Calculated properties

Ga₂AgIr₂MnTi₂ in P4̄m2 | DFT (r2SCAN) | formation energy: -0.52 eV/atom
CuAg₂TeSe₄ in I4̄ | r²SCAN+rVV10 | interband ε2 (3 eV): 6.9 | interband ε2 (5 eV): 5.5
Cs2AuBr7 in I4/mmm | r²SCAN+rVV10 | nearest neighbours (Au–Br): 2.46 Å | nearest neighbours (Br–Br): 2.55 Å | nearest neighbours (Cs–Br): 4.00 Å
half-Heusler BiNiLu | r²SCAN shifted to the HSE06 gap + SOC | refractive index at long wavelengths: 4.40 | electronic permittivity: 19.4 | refractive index at 589 nm: 4.58 | onset of direct absorption at 1 per μm: 0.77 eV | computed onset above band gap: 0.63 eV | onset of direct absorption at 10 per μm: 1.20 eV
potassium zinc germanide KZn₂Ge₂ in I4/mmm | DFT (r2SCAN) | field gradient Vzz (K): 0.77 ×10²¹ V/m² | field gradient's asymmetry (K): 0.00 | quadrupole coupling size (K): 1.13 MHz | highest NQR line (K): 0.565 MHz | field gradient Vzz (Zn): -2.23 ×10²¹ V/m² | field gradient's asymmetry (Zn): 0.00
La-Mg-Zn compound La₃MgZn₈ in R3m | DFT (r2SCAN) | electrons per atom (filled shells, La 5d): 3.1 | band centre from the Fermi level (filled shells, La 5d): -1.96 eV | electrons per atom (filled shells, La 4f): 0.2 | band centre from the Fermi level (filled shells, La 4f): -1.14 eV | electrons per atom (filled shells, Zn 3d): 10 | band centre from the Fermi level (filled shells, Zn 3d): -7.34 eV
In₃PdLa₂CaGe₂ in Amm2 | DFT (r2SCAN) | mean Bader charge (Ca): 1.38 e | mean Bader charge (La): 1.41 e | mean Bader charge (Pd): -1.12 e | mean Bader charge (In): -0.11 e | mean Bader charge (Ge): -1.38 e
Sc2FeRhGa4 in Amm2 | DFT (r2SCAN) | largest spin moment within a sphere: 2.57 μB
ThEuGe₂O₇ in C2 | DFT (r2SCAN) | resistivity times mean free path along worst axis: 502 ×10⁻¹⁶ Ω m² | spin polarisation of current: -24 %
BaS₂C₂N₂ in C2/c | DFT (r2SCAN) | mean Bader charge (Ba): 1.63 e | mean Bader charge (C): 0.54 e | mean Bader charge (N): -1.47 e | mean Bader charge (S): 0.11 e
Ru2NbAl in P4/mmm | DFT (r2SCAN) | states at the Fermi level: 0.27 per eV per atom
YMoN3 in Pmc21 | r²SCAN shifted to the HSE06 gap | computed onset above band gap: 0.86 eV | onset of direct absorption at 10 per μm: 3.10 eV | direct absorption at 589 nm: 0.00 per μm | efficiency of an ideal solar cell 0.5 μm thick by direct absorption: 5.6 %
Sc-Au-In compound Sc₃Au₂In in P3̄m1 | DFT (r2SCAN) | shear modulus: 30.3 GPa | Young's modulus: 82.6 GPa | Poisson ratio: 0.36 | density: 8.81 g/cm³ | hydrostatic bulk modulus: 100 GPa | universal anisotropy index: 0.58
sodium actinium titanium oxide NaAcTi₂O₆ in Imm2 | DFT (r2SCAN) | field gradient Vzz (Na): -0.33 ×10²¹ V/m² | field gradient's asymmetry (Na): 0.34 | quadrupole coupling size (Na): 0.824 MHz | highest NQR line (Na): 0.420 MHz | field gradient Vzz (Ac): -2.64 ×10²¹ V/m² | field gradient's asymmetry (Ac): 0.60
lanthanum iron silicide La₄FeSi in P1̄ | DFT (r2SCAN) | mean Bader basin volume (La): 29.8 Å³ | mean Bader basin volume (Fe): 24.1 Å³ | mean Bader basin volume (Si): 33.7 Å³
potassium ytterbium bromide KYbBr₃ in Cm | r²SCAN+rVV10 shifted to the HSE06 gap | computed onset above band gap: 0.93 eV | onset of direct absorption at 10 per μm: 3.72 eV | direct absorption at 589 nm: 0.00 per μm | efficiency of an ideal solar cell 0.5 μm thick by direct absorption: 7.2 %